Computed values

formula, space group, system, theory, remark, result, experiment
rock-salt ScN, Fm-3m, "(001) surface, 13.6 Å film", optB88-vdW, -, IP 3.5 eV, -
ilmenite-type TiNiO₃ (0001), -, t_film = 4.6 Å, PBEsol+U, -, IP 2.6 eV, -
Ga₂SeS, "P3m1, no. 156", "two-dimensional crystal, N = 4 layers", DFT (LDA), doubtful, IP 6.0 eV, -
1T-HfS2, P-3m1, "sheet, 1 layer", PBE+D3(BJ), -, electron affinity χ 5.1 eV, -
SnPdTh (110), "F4̄3m, no. 216", t_film = 11.9 Å, DFT-HSE06, -, theoretical VBM–CBM gap 0.0 eV, -
BiSbSeTe₂, "R3m, no. 160", "arsenic on the selenium site (AsSe), doped with 7.69% arsenic", PBE+D3(BJ), -, theoretical occupied-unoccupied gap 0.000 eV, -
Pb₅S₂Se₃, "C2/m, no. 12", "aluminum on the lead site (AlPb) (next to 3 S and 3 Se), sublattice concentration 1/15", DFT-PBE, -, lattice parameter along the a axis 14.22 Å; b lattice parameter 4.320 Å; cell length c 10.66 Å; mean dopant–neighbour distance over the 6 closest atoms 2.671 Å; ΔV/V (per-atom volumes) -1.139 %, -
Al₂YLaO₆, "R32, no. 155", "bismuth on the yttrium site (BiY), sublattice concentration 1/4", MACE-MPA-0 (machine-learned potential), -, substitution energy 6.2 eV, -
B₅N₃As₂, "R3m, no. 160", -, optB88-vdW, -, average DOS within approximately ±0.4 eV of the Fermi level 0.074 states/eV per atom, -
Ag, -, "(0001) slab, slab thickness of about 14 Å", PBE+rVV10L, -, work function 4.5 eV, -
Zn₅SeTe₄ (100), "Imm2, no. 44", t_film = 6.4 Å, DFT-PBEsol, -, electron affinity χ 3.8 eV, -
PtGe₂ (001), "Pnnm, no. 58", t_film = 5.8 Å, DFT-PBE, -, work function 4.6 eV, -
C49 HfSi2, Cmcm, "(001) surface, 3.6 Å film", DFT-PBEsol, -, surface energy 1.8 J/m2, -
hcp Y (101̄0), "P6₃/mmc, no. 194", t_film = 12.5 Å, DFT-PBE, -, average DOS within approximately ±0.2 eV of the Fermi level 1.841 states/eV per atom, -
In2GaAl2As5, Cm, "Pb substituting for In (site 2 of 2), 1 in 6", DFT-HSE06, doubtful, total magnetization of the cell 0.500 Bohr magnetons; maximum atom-resolved spin moment 0.053 Bohr magnetons, -
SnZrS₄, "Imma, no. 74", "neutral hydrogen at an interstitial site (Hᵢ), pure-element reservoirs, 24-atom supercell", MS2, doubtful: it includes the strain energy of another functional's geometry, defect formation energy 0.1 eV, -
Cd₃SSeTe, "P3m1, no. 156", "neutral tellurium antisite on the selenium site (TeSe) (site 2 of 2), 36-atom simulation cell", DFT-PBE, -, mean outward displacement of first-shell atoms from the defect site 0.132 Å; displacement d_max of the most displaced host atom 0.135 Å, -
InAlS3, Cm, -, revPBE+D3(BJ), doubtful, electron effective mass m* 0.42 mₑ, -
CdO, F-43m, "(110) surface, 5.5 Å film", DFT-PBEsol, -, electron affinity χ 4.8 eV, -
alpha-Si₃N₄, -, "oxygen on the nitrogen site (ON) (site 1 of 4), sublattice concentration 1/16", DFT-PBEsol, -, substitution energy 0.9 eV, -
Pt2Ni3, C2/m, "(001) surface, 4.1 Å film", DFT-PBEsol, -, average DOS within approximately ±0.2 eV of the Fermi level 1.761 states/eV per atom; DOS spin polarization near EF -66.71 %; maximum atom-resolved spin moment 0.896 Bohr magnetons, -
Ga₂Rh₅As, "Pbam, no. 55", "neutral vacancy on the rhodium sublattice (VRh) (next to 2 As, 4 Ga and 8 Rh), 32-atom simulation cell", DFT-PBEsol, -, mean outward displacement of first-shell atoms from the defect site -0.030 Å; displacement d_max of the most displaced host atom 0.105 Å, -
MgS, -, "(001) slab, slab thickness of about 10 Å", DFT-PBE, -, IP 5.6 eV, -
TiZrPb₂O₆, "P4mm, no. 99", -, LDA+U, -, mean atomic volume 13 Å3/atom, -
α-PbCsCl₃, -, -, DFT-r2SCAN, -, theoretical VBM–CBM gap 2.5 eV, -
Sn₂Au₄K, "I4/mcm, no. 140", "neutral potassium self-interstitial (Kᵢ), 28-atom simulation cell", DFT-PBE, -, average DOS within approximately ±0.4 eV of the Fermi level 0.326 states/eV per atom, -
AlNiAg (110), "I4mm, no. 107", t_film = 8.5 Å, DFT-r2SCAN, -, average DOS within approximately ±0.2 eV of the Fermi level 0.435 states/eV per atom, -
Cd4Te3S, P-43m, -, PBEsol+D3(BJ), -, mean atomic volume 31 Å3/atom, -
bismite (Bi₂O₃), -, "(010) surface, t_film = 8.1 Å", HSE06@PBE, -, theoretical direct band gap 3.720 eV, "bulk Bi2O3 (β, tetragonal, P-421c): band gap = 2.58 eV"
Zn₃CdMg₂O₆, "C2, no. 5", -, SevenNet-0 (machine-learned potential), -, bulk modulus 118 GPa, -
HgCdSSe (112̄0), "R3m, no. 160", t_film = 6.4 Å, HSE03, -, theoretical direct band gap 1.813 eV, -
LiKTe, "P4/nmm, no. 129", "cobalt on the lithium site (CoLi), doped with 25% cobalt and biaxially strained by +1.5% in the (001) plane", DFT-HSE06, -, total magnetization of the cell 2 Bohr magnetons; maximum atom-resolved spin moment 1.944 Bohr magnetons, -